Computed values

Q: What does r2SCAN give for an O atom (bonded to 1 In, 1 Ga and 1 Zn at 1.85 to 2.04 Å) in reduced-density amorphous InGaZnO₄ (ρ = 4.75 g cm⁻³) (defect-free, melt-quenched sample 6) (remark: such values missed their lab check; a learned potential made the glass)?
A: The ¹⁷O quadrupolar coupling constant C_Q is 5.35 MHz and the electric-field-gradient (EFG) asymmetry η is 0.79.